First-principles data

Calculations on MoGeO2 (space group C2/m) ((010) in-plane biaxial strain of -1%) with r2SCAN yield an average volume per atom of 11.6 Å³/atom.